Simulation summary

Formula, Symmetry, System, Method, Theoretical band gap [eV]
Ca2 Ga3 Ni2, C2/m, "(001)-oriented surface, 12.3-Å-thick slab", PBEsol, 0.0